Computed values

In the lab, ZrO2 (tetragonal, P42/nmc) shows a refractive index of 2.05 (film, visible region, approximate). In the lab, unstrained ZrO2 (tetragonal, P42/nmc) shows an electronic permittivity of 4.9 (average over directions).
Task: estimate the r2SCAN+D3(BJ) result for ZrO2 (P42/nmc) (+3% shear strain between [100] and [001]).
Answer: lowest optical phonon at the zone centre (negative if imaginary) 117.0 cm⁻¹, mean electronic relative permittivity 5.079 and long-wavelength refractive index (mean over directions) 2.254